## InGaZnO₄ (amorphous, low density, 5.24 g/cm³), Zn atom (with a share of the trapped electrons; neighbours O at 1.93 and 1.96 Å; nearest metal In at 2.60 Å; 1.67 Å from the defect) at an O vacancy (charge 0; the missing O was bonded to 1 In, 1 Ga and 1 Zn; nearest metals Zn at 1.7 Å, In at 1.7 Å, Ga at 2.8 Å, In at 3.1 Å and Ga at 3.3 Å)
r²SCAN ΔSCF results
remark: not checked against measurements; a learned potential made the glass
core-level Zn 2p binding-energy shift (relative to its element's mean in the defect-free film): 0.20 eV